First-principles data

In3Te4 (space group R-3m) was studied in r2SCAN+rVV10, where its elongation of the equilibrium crystal habit equals 1, its flatness of the equilibrium crystal shape equals 2.77, its fractional area of the dominant set of symmetry-equivalent faces on the Wulff polyhedron equals 55 %, its Wulff-averaged surface energy equals 0.27 J/m2, its 5 nm particle formation energy equals -0.321 eV per atom and its Wulff shape sphericity Ψ equals 0.76.